Simulation summary

Ga4Al2As5Sb (P3m1), neutral As self-interstitial, 36-site supercell, all Δμ = 0 relative to the elemental phases by PBEsol+D3(BJ) (remark: doubtful: it includes the strain energy of another functional's geometry) => formation enthalpy 1.5 eV